DFT results

HISS run on alpha-quartz O2Si (space group No. 154), pair made of substitutional Ge on the Si site and H in an interstitial position, total magnetic moment 0 μB for q = +1 and 1 μB for q = 0 (remark: it has rearranged away from the named sites; one charge is never the lowest (negative U)) finished: mass-weighted displacement ΔQ between charge states +1 and 0 = 9.33 amu^½ Å, largest atomic displacement between the +1 and 0 charge states = 0.96 Å